| compound | method | remark | harmonic free energy of adsorption at 10 Pa and 200 °C [eV] | harmonic free energy of adsorption at 10 Pa and 300 °C [eV] | harmonic free energy of adsorption at 10 Pa and 400 °C [eV] |
|---|---|---|---|---|---|
| MoH2Cp2 adsorbed on Mo(111) | RPBE//rev-vdW-DF2 | the same calculation in rev-vdW-DF2 missed its lab check on binding energies; some starts fell apart, so it may be short-lived | -0.16 | 0.13 | 0.41 |